First-principles data

Compound & Space group & Case & Theory & Remark & Result \\
\hline
fluorinated (111) surface of cubic bixbyite Y$_{2}$O$_{3}$ with 3.1 bridging F atoms per nm² & - & surface Y atom (bonded to 5 O, and to O of the adsorbate; 1.4 Å below the adsorbate-free surface's top heavy atom; one of 3 alike) beside reacted acetic acid (split into C2H3O2 (on Y) and H (on O)), coverage 0.52 per nm² & r2SCAN on r2SCAN+rVV10 geometries & other products may be lower & Bader charge of Y (ground state) 2.23 e; Bader charge of Y (with the core hole, counting its charge) 2.54 e \\
hexagonal Os & P6$_{3}$/mmc & substitutional Y dopant (YOs) & r2SCAN & - & Bader charge of Y 1.51 e; magnetic moment of Y 0 μB; relaxation volume 8.8 Å³; shortest Y-Os distance 2.77 Å \\
interstitial Y in amorphous TiSi & - & relaxed from the largest voids, mean over sites & r2SCAN & a learned potential made the glass & Bader charge of Y (at rest) 1.45 e; Bader volume of Y (at rest) 14.5 Å³; magnetic moment of Y (at rest) 0 μB; distance from Y to its nearest atom (at rest) 2.76 Å \\